According to r²SCAN, Ta at the Σ17 (530)[001] symmetric tilt boundary in bcc Mo (substitutional at a Mo site 3.6 Å from the GB plane, one solute per 0.87 nm²) (remark: this method missed its lab check) has an impurity segregation energy with respect to the substitutional position in bulk Mo (negative = attractive) of 0.17 eV.